Q: What does HSE06 give for BiNbO4 [I41/a]?
A: The effective mass of electrons is 0.95 m_0.

Task: estimate the r²SCAN result for ZnBa3As2O [P4/mmm] (at p = 1 GPa).
Answer: effective mass of electrons 0.47 m_0

Task: estimate the TASK result for CH4 [I-43m] (at 1.5 GPa).
Answer: effective mass of electrons 0.63 m_0

Task: estimate the MVS result for Au2BiLuBa2Te6 [C2/m].
Answer: effective mass of electrons 0.35 m_0

Task: estimate the PBEsol result for strontium orthoplumbate (Sr2PbO4) [I4/mmm].
Answer: effective mass of electrons 0.39 m_0

Task: estimate the rVV10 result for AsSeI [P-1] (constrained to the AsSI lattice).
Answer: effective mass of electrons 0.30 m_0

Q: What does r²SCAN give for calcite-type iron(III) borate [R-3c] (+2% uniaxial deformation along [0001], cell otherwise fixed) (remark: doubtful)?
A: The effective mass of electrons is 3.77 m_0.

Task: estimate the r²SCAN result for ZnPbMg2Te4 [Pm].
Answer: effective mass of electrons 0.41 m_0

Task: estimate the LDA result for InSrPbSbO6 [F-43m].
Answer: effective mass of electrons 0.24 m_0

Task: estimate the r2SCAN-L result for AlSiO3 [P-31m] (remark: doubtful).
Answer: effective mass of electrons 2.55 m_0

Q: What does r²SCAN give for Zn3Cd2Mg3O8 [Cm] (at p = 6 GPa)?
A: The effective mass of electrons is 0.28 m_0.

Q: What does mBJ give for In2PAs [Pm]?
A: The effective mass of electrons is 0.08 m_0.

Q: What does r²SCAN give for Al3InBP5 [R3m]?
A: The effective mass of electrons is 0.19 m_0.

Q: What does r2SCAN+D3(BJ)-ATM give for C9H9ClN2O2 [P-1] (+1.6% biaxial strain in the (001) plane)?
A: The effective mass of electrons is 2.71 m_0.

Q: What does r²SCAN give for LiIn2AsS2 [I-4m2]?
A: The effective mass of electrons is 0.14 m_0.

Task: estimate the PBEsol result for MoIn6O12 [R-3].
Answer: effective mass of electrons 0.26 m_0

Task: estimate the r²SCAN result for tin sesquiselenide (Sn2Se3) [C2/c] (remark: doubtful: the gap is so narrow that the bands may be inverted).
Answer: effective mass of electrons 0.32 m_0

Task: estimate the r²SCAN result for BiTlNaCs [R3m].
Answer: effective mass of electrons 0.34 m_0

Task: estimate the HSE06 result for LaBaNaBr6 [P3] ((0001) biaxial strain, ε = -0.5%) (remark: doubtful: the differences between the cells may be largely numerical noise or rounding).
Answer: effective mass of electrons 1.25 m_0

Task: estimate the r2SCAN+D3(BJ) result for FeTeCl7 [P1] (at p = 8 GPa) (remark: doubtful).
Answer: effective mass of electrons 3.65 m_0

Q: What does PBEsol give for Tl2GeSe3 [P-1] (under biaxial strain of +1.5% in the (001) plane, other dimensions fixed)?
A: The effective mass of electrons is 0.35 m_0.

Task: estimate the LDA result for ZnCd3Se2Te2 [R3m] (remark: doubtful: the gap is so narrow that the bands may be inverted).
Answer: effective mass of electrons 0.05 m_0

Task: estimate the rev-vdW-DF2 result for SnZnS3 [R-3].
Answer: effective mass of electrons 0.12 m_0

Q: What does GLLB-SC give for ScInGaAlAs4 [Pm]?
A: The effective mass of electrons is 0.10 m_0.

Q: What does r²SCAN give for La2CaSiO6 [R-3]?
A: The effective mass of electrons is 2.86 m_0.

Q: What does HISS give for C16H11ClO [P1] (+2.25% uniaxial deformation along [010], cell otherwise fixed) (remark: doubtful)?
A: The effective mass of electrons is 5.62 m_0.

Q: What does HSE06 give for Pb3Cd2S5 [I4/mmm] (+0.75% biaxial strain in the (100) plane) (remark: doubtful)?
A: The effective mass of electrons is 0.27 m_0.

Q: What does r²SCAN give for Cs6RbKAg4P4 [Cm] (remark: doubtful)?
A: The effective mass of electrons is 0.36 m_0.

Task: estimate the LAK result for Pb3ZrHf2O9 [Cm] (on the lattice of Pb3ZrTi2O9).
Answer: effective mass of electrons 0.33 m_0

Task: estimate the WC result for Ruddlesden-Popper distrontium stannate [I4/mmm] (at p = 3 GPa).
Answer: effective mass of electrons 0.35 m_0

Q: What does WC give for PbInScI6 [P312]?
A: The effective mass of electrons is 1.83 m_0.

Task: estimate the r²SCAN result for chalcopyrite copper aluminum selenide ((100) biaxial strain, ε = -1.5%).
Answer: effective mass of electrons 0.15 m_0